DFT results

According to PBEsol, orthorhombic MnFeCoNi5 (space group Amm2) has a softest optical mode frequency at q = 0 (negative if unstable) of 157.7 cm-1.
According to PBEsol, hexagonal TiCu3Al2 (space group P63/mmc) has a softest optical mode frequency at q = 0 (negative if unstable) of 75.87 cm-1.
At the rigid-ion Morse (force field) level, rhombohedral AlFeO3 (space group R-3c) shows a softest optical mode frequency at q = 0 (negative if unstable) of -240.2 cm-1.
At the MACE-MPA-0+D3(BJ) (machine-learned potential) level, monoclinic ScPb2TaO6 (space group P21/c) shows a softest optical mode frequency at q = 0 (negative if unstable) of -27.46 cm-1.
At the PBEsol level, BaAl2ZrO6 (space group P21/c) shows a softest optical mode frequency at q = 0 (negative if unstable) of -62.46 cm-1.
According to PET-OMat-S (machine-learned potential), monoclinic Ru4Rh2NiAl7 (space group C2/m) has a softest optical mode frequency at q = 0 (negative if unstable) of 139.4 cm-1.
According to rev-vdW-DF2, AuNCO (space group Pm) has a softest optical mode frequency at q = 0 (negative if unstable) of 23.76 cm-1, a lowest photon energy hν with α ≥ 10 μm⁻¹ of 1.771 eV, a spectral reflectance at 589 nm of 27.34 %, a n at 589 nm of 3.029, a k at 589 nm of 0.664 and a n at 193 nm of 1.190.
At the LDA level, monoclinic PbS2 (lead(IV) sulfide) (space group P21/c) shows a softest optical mode frequency at q = 0 (negative if unstable) of 21.74 cm-1.